First-principles data

## orthorhombic ordered In0.2Ga0.8P (No. 44)
HSE06 results
hole mass (harmonic mean over directions): 0.267 m_e

## BN (F-43m)
r²SCAN+rVV10 results
energy relative to the P63/mmc structure: 24.71 meV/atom

## trigonal Al2Ga2AsSb3 (No. 156)
PET-MAD-S 1.6 (machine-learned potential) results
remark: without LO-TO splitting
top optical phonon: 332 cm-1

## zincite (ZnO)
AFQMC results
cohesive energy: 3.814 eV/atom
experimental value: cohesive energy 174 kcal/mol, or 3.77 eV per atom (four-coordinate structure)